Simulation summary

RPBE run on L11 NiCu finished: computed band gap = 0.00 eV
AM05 run on RuNiAl2 (P4/mmm) (remark: doubtful: it includes the strain energy of another functional's geometry) finished: formation energy = -0.68 eV/atom